Calculated properties

Crystal  Space group  System  Theory  Remark  Highest zone-center phonon [cm⁻¹]
CsCl2  I4/mmm  -  r²SCAN  without LO-TO splitting  340
RbLi2Sb  R-3m  -  HSE12  without LO-TO splitting  377
Ba2MnTeO6  Fm-3m  +1.5% biaxial strain in the (001) plane, other dimensions held  r²SCAN  not the ground state; without LO-TO splitting  641
K₂TlPO₄  No. 44  -  GGA-PBEsol  without LO-TO splitting  992
InGa₃P₃Sb  No. 156  -  PET-MAD-S 1.6 (machine-learned potential)  without LO-TO splitting  376
ZrMo₄  No. 166  -  PET-OMat-S (machine-learned potential)  without LO-TO splitting  241
FeRhCu₄  No. 38  -  r²SCAN  without LO-TO splitting  258
thortveitite-type Sc₂Ge₂O₇  -  (100) biaxial strain, ε = -0.75%  rigid-ion Morse (force field)  without LO-TO splitting  1060
LuAlO₃  No. 11  -  GGA-PBEsol  without LO-TO splitting  781
Al₂AsSb  No. 160  -  PET-OMat-S (machine-learned potential)  without LO-TO splitting  356
SrTa₂S₅O  No. 8  -  r²SCAN  without LO-TO splitting  554
BaSrSi  No. 216  -  GGA-PBEsol  without LO-TO splitting  167